Calculated properties

r2SCAN+rVV10 run on adsorbate-free Ge(001)-(2×1) strained biaxially by −1.5% in the surface plane, reaction GeH4(g) → GeH3* + H* (dissociative adsorption) at the two atoms of one dimer (bare Ge and bare Ge), 2.48 nm² supercell finished: Ge-Ge distance at the transition state (a bond that the reaction forms) = 2.88 Å, H-Ge distance at the transition state (a bond that the reaction forms) = 1.68 Å, Ge-H distance at the transition state (a bond that the reaction breaks) = 1.85 Å, lower bound on the transition state's imaginary frequency = 319 cm-1
r2SCAN+rVV10 run on clean Ge0.875Sn0.125(001)-(2×1) surface, pseudomorphically strained to Ge (−1.9% strain), reaction GeH4(g) → GeH3* + H* (dissociative adsorption) at the two atoms of one dimer (bare Ge and bare Ge), 2.56 nm² supercell (remark: one random arrangement of the alloy) finished: Ge-Ge distance at the transition state (a bond that the reaction forms) = 2.87 Å, H-Ge distance at the transition state (a bond that the reaction forms) = 1.65 Å, Ge-H distance at the transition state (a bond that the reaction breaks) = 1.88 Å, lower bound on the transition state's imaginary frequency = 354 cm-1
r2SCAN+rVV10 run on otherwise hydrogen-covered silicon (110) surface, reaction GeH4(g) → GeH3* + H* (dissociative adsorption) at two bonded surface atoms (bare Ge and bare Ge), 1.25 nm² supercell finished: Ge-Ge distance at the transition state (a bond that the reaction forms) = 2.95 Å, H-Ge distance at the transition state (a bond that the reaction forms) = 1.64 Å, Ge-H distance at the transition state (a bond that the reaction breaks) = 1.91 Å, lower bound on the transition state's imaginary frequency = 378 cm-1